Simulation summary

Formula  Case  Functional  Remark  Thermochemical reaction threshold ΔE(0 K) [eV]
the gas-phase dissociative ionization e⁻ + LaCl3(thf) → LaCl2(thf)⁺ + Cl + 2 e⁻  thf: tetrahydrofuran  PBE0-D3(BJ)//ωB97X-D3(BJ)  not checked against measurements  10.42
gas-phase dissociative ionization e⁻ + Mg(EtCp)F → MgF + EtCp⁺ + 2 e⁻  -  B2GP-PLYP-D3(BJ)//ωB97X-D3(BJ)  not checked against measurements; a ground state's spin is unsure  11.27
the gas-phase ion-pair formation e⁻ + IrCp(NCMe) → Ir(NCMe)⁺ + Cp⁻ + e⁻  NCMe: acetonitrile  PBE0-D3(BJ)//ωB97X-D3(BJ)  not checked against measurements  9.90
gas-phase ion-pair formation e⁻ + OsCp2 → OsCp⁺ + Cp⁻ + e⁻  -  CCSD(T)//ωB97X-D3(BJ)  not checked against measurements  11.09
gas-phase dissociative electron attachment e⁻ + Cu(acac)(thf) → Cu(acac)⁻ + THF  acac: acetylacetonato, thf: tetrahydrofuran  B2GP-PLYP-D3(BJ)//ωB97X-D3(BJ)  not checked against measurements  0.68
gas-phase dissociative electron attachment e⁻ + W(CO)5(NMe3) → W(CO)4(NMe3)⁻ + CO  -  B2GP-PLYP-D3(BJ)//ωB97X-D3(BJ)  not checked against measurements  0.62
the gas-phase dissociative electron attachment e⁻ + Pt(OH)(acac) → Pt(acac) + OH⁻  acac: acetylacetonato  PBE0-D3(BJ)//ωB97X-D3(BJ)  not checked against measurements  2.00
gas-phase ion-pair formation e⁻ + GeCl3(hfac) → GeCl3⁺ + hfac⁻ + e⁻  hfac: hexafluoroacetylacetonato  PBE0-D3(BJ)//ωB97X-D3(BJ)  not checked against measurements  7.34
gas-phase dissociative electron attachment e⁻ + Mg(iPr)2 → Mg(iPr) + iPr⁻  -  CCSD(T)//ωB97X-D3(BJ)  not checked against measurements  2.38
the gas-phase dissociative electron attachment e⁻ + Ru(CO)(tBu-dad) → Ru(CO) + tBu-dad⁻  tBu-dad: 1,4-di-tert-butyl-1,4-diazabutadiene  r²SCAN-D4//ωB97X-D3(BJ)  not checked against measurements; a ground state's spin is unsure  2.63
La(OAc)₂ + rearranged OAc⁺ + 2e⁻ channel in the electron ionization of gas-phase La(OAc)₃  -  ωB97M-V//ωB97X-D3(BJ)  not checked against measurements  13.72
the gas-phase dissociative ionization e⁻ + SiCl2(NMe2)2 → SiCl2(NMe2) + NMe2⁺ (rearranged) + 2 e⁻  -  PBE0-D3(BJ)//ωB97X-D3(BJ)  not checked against measurements  9.85
process AlCl(NiPr₂)(g) + e⁻ → Al(NiPr₂)(g) + Cl⁺(g) + 2e⁻  -  CCSD(T)//ωB97X-D3(BJ)  not checked against measurements  16.19
electron-induced breakup of a free ScCl₂(NiPr₂) molecule into structurally rearranged ScCl(NiPr₂)⁺, a neutral chlorine atom and 2 outgoing electrons  -  ωB97M-V//ωB97X-D3(BJ)  not checked against measurements  10.99
PtF₄ + F⁻ channel of DEA to gaseous PtF₅  -  CCSD(T)//ωB97X-D3(BJ)  not checked against measurements  -2.03
gas-phase dissociative ionization e⁻ + InMe2(nBu) → InMe(nBu) + CH3⁺ + 2 e⁻  -  CCSD(T)//ωB97X-D3(BJ)  not checked against measurements  12.54
gas-phase dissociative ionization e⁻ + ScCl2(OSiMe3) → ScCl2 + OSiMe3⁺ (rearranged) + 2 e⁻  -  CCSD(T)//ωB97X-D3(BJ)  not checked against measurements  12.31
gas-phase ion-pair formation e⁻ + LaCl₃(thf) → LaCl₂(thf)⁺ + Cl⁻ + e⁻  thf: tetrahydrofuran  PBE0-D3(BJ)//ωB97X-D3(BJ)  not checked against measurements  6.90
fragmentation of an isolated Mn(SiH₃)(CO)₄ molecule into Mn(CO)₄⁻ and SiH₃ upon electron attachment  -  r²SCAN-D4//ωB97X-D3(BJ)  not checked against measurements  -0.07
gas-phase dissociative ionization e⁻ + AlCl2(OSiMe3) → AlCl(OSiMe3) + Cl⁺ + 2 e⁻  -  CCSD(T)//ωB97X-D3(BJ)  not checked against measurements  17.95
gas-phase ion-pair formation e⁻ + PMe2(OiPr) → PMe(OiPr)⁺ + CH3⁻ + e⁻  -  ωB97M-V//ωB97X-D3(BJ)  not checked against measurements  9.80
gas-phase dissociative electron attachment e⁻ + Zr(OMe)4(NHMe2) → Zr(OMe)4⁻ + HNMe2  -  PBE0-D3(BJ)//ωB97X-D3(BJ)  not checked against measurements  1.14
gas-phase dissociative electron attachment e⁻ + Rh(CO)(NH₃) → Rh(NH₃)⁻ (as loosely held pieces) + CO  -  PBE0-D3(BJ)//ωB97X-D3(BJ)  not checked against measurements  2.36
the gas-phase dissociative electron attachment e⁻ + YCl2(NHtBu) → YCl(NHtBu) + Cl⁻  -  B2GP-PLYP-D3(BJ)//ωB97X-D3(BJ)  not checked against measurements  1.84
the gas-phase ion-pair formation e⁻ + Nb(iPr)Cl4 → NbCl4⁻ + iPr⁺ + e⁻  -  r²SCAN-D4//ωB97X-D3(BJ)  not checked against measurements  6.36
the gas-phase ion-pair formation e⁻ + TaO(OH)(OtBu)2 → Ta(OH)(OtBu)2⁺ + O⁻ + e⁻  -  PBE0-D3(BJ)//ωB97X-D3(BJ)  not checked against measurements  12.01
gas-phase dissociative ionization e⁻ + GeMe3(NCO) → GeMe2(NCO)⁺ + CH3 + 2 e⁻  -  CCSD(T)//ωB97X-D3(BJ)  not checked against measurements  10.32
gas-phase dissociative electron attachment e⁻ + S(NMe2)2 → S(NMe2)⁻ + NMe2  -  PBE0-D3(BJ)//ωB97X-D3(BJ)  not checked against measurements  0.93
gas-phase ion-pair formation e⁻ + Ti(NHMe)(NMe2)3 → Ti(NHMe)(NMe2)2⁺ + NMe2⁻ + e⁻  -  PBE0-D3(BJ)//ωB97X-D3(BJ)  not checked against measurements  8.51
NC₄H₈⁺ (rearranged structure) + BCl₂⁻ ion-pair channel of electron collisions with BCl₂(NC₄H₈) in the gas phase  ligand: pyrrolidino  ωB97M-V//ωB97X-D3(BJ)  not checked against measurements  9.23
gas-phase dissociative ionization e⁻ + MgCp(NHtBu) → Mg(NHtBu) + Cp⁺ + 2 e⁻  -  B2GP-PLYP-D3(BJ)//ωB97X-D3(BJ)  not checked against measurements  11.79
gas-phase dissociative ionization e⁻ + Fe(iPr-amd)2 → Fe(iPr-amd)⁺ + iPr-amd + 2 e⁻  iPr-amd: N,N'-diisopropylacetamidinato  B2GP-PLYP-D3(BJ)//ωB97X-D3(BJ)  not checked against measurements  10.15